Computed values

| crystal | system | functional | remark | initial-state Al 2p binding-energy shift from the perfect crystal (one atom 2.6 Å from the defect's centre) [eV] | initial-state Al 2p binding-energy shift from the perfect crystal (one atom 3.9 Å from the defect's centre) [eV] |
|---|---|---|---|---|---|
| alpha-Al2O3 | pair made of a carbon atom occupying an aluminum lattice site and a silicon atom occupying an aluminum lattice site (C_{Al}–Si_{Al}), q = 0 | r2SCAN | such values missed their lab check, which had only other elements | 0.19 | 0.01 |